{"formula": "surface reaction N(CH3)2_ads → CH3NCH2_ads + H_ads on single-crystal Mo(321)", "xc": "harmonic transition-state theory on rev-vdW-DF2", "remark": "this method missed its lab check on barriers", "decadic logarithm of the forward rate coefficient in s⁻¹ at 200 °C": 8.8, "decadic logarithm of the forward rate coefficient in s⁻¹ at 300 °C": 9.5, "decadic logarithm of the forward rate coefficient in s⁻¹ at 400 °C": 10.0, "log10(k_rev/s⁻¹) at 300 °C, per site at unit coverages": 5.5}